Sb2S3 in P21/m by DFT-LDA -> energy of formation -0.3 eV per atom [observed: Sb2S3 (Pnma): formation enthalpy = -157.7 kJ/mol (298 K)]
tetragonal InMg4Sn in P4/mmm by vdW-DF2 -> energy of formation -0.1 eV per atom
hexagonal N3Nb2Ta in P63/mmc by MACE-MPA-0 (machine-learned potential) -> energy of formation -1.1 eV per atom
VMoNbC3 in Imm2 by OFR2 (remark: doubtful: it includes the strain energy of another functional's geometry) -> energy of formation -0.4 eV per atom
In7As2Sb5 in R3m by HSE06 hybrid DFT -> energy of formation -0.2 eV per atom
monoclinic NiPdSi2 in Cm by DFT (PBEsol) -> energy of formation -0.4 eV per atom
orthorhombic BaO6PbTi2 in Pmm2 by DFT-LDA (remark: doubtful: it includes the strain energy of another functional's geometry) -> energy of formation -3.1 eV per atom
AlAuOSe in Cmme by rMS-RPBEl (remark: doubtful: it includes the strain energy of another functional's geometry) -> energy of formation -0.9 eV per atom
monoclinic Ag4GeS5SeSi in Cm by AM05 (remark: doubtful: it includes the strain energy of another functional's geometry) -> energy of formation -0.2 eV per atom
tetragonal BiO4Ta in I41/a by DFT-LDA (remark: doubtful: it includes the strain energy of another functional's geometry) -> energy of formation -2.5 eV per atom
CsCl-type ZnZr by HSE06 hybrid DFT (remark: doubtful: it includes the strain energy of another functional's geometry) -> energy of formation -0.3 eV per atom
rhombohedral ordered Mg0.5Hg0.5S in R3m by r2SCAN meta-GGA -> energy of formation -0.9 eV per atom
monoclinic AlGa3N3P in Cm by SevenNet-0 (machine-learned potential) -> energy of formation -0.4 eV per atom
InGa3P3As in P3m1 by DFT (PBEsol) -> energy of formation -0.3 eV per atom
monoclinic Ag2CdSSnTe3 in Cm by DFT-LDA (remark: doubtful: it includes the strain energy of another functional's geometry) -> energy of formation -0.2 eV per atom
tetragonal Mg5Ni in P4/mmm by r2SCAN meta-GGA -> energy of formation 0.0 eV per atom
trigonal Cu2P2Ti in P-3m1 by r2SCAN meta-GGA -> energy of formation -0.6 eV per atom
rhombohedral Hg7S5Te2 in R3m by PET-MAD-S 1.6 (machine-learned potential) -> energy of formation -0.2 eV per atom
hexagonal Ag2ScZn3 in P6/mmm by HSE06 hybrid DFT -> energy of formation -0.2 eV per atom
tetragonal GaIr2Zr in I4/mmm by PET-OMat-S (machine-learned potential) -> energy of formation -0.8 eV per atom
cubic AuPd2Sn in Fm-3m by r2SCAN+rVV10 -> energy of formation -0.4 eV per atom
rhombohedral LaNSbZn in R3m by BLYP -> energy of formation -0.8 eV per atom
trigonal BeCdHgTe3 in P3m1 by DFT (PBEsol) -> energy of formation -0.2 eV per atom
Li2InGaSe4 in I-42m by SevenNet-l3i5 (machine-learned potential) -> energy of formation -0.9 eV per atom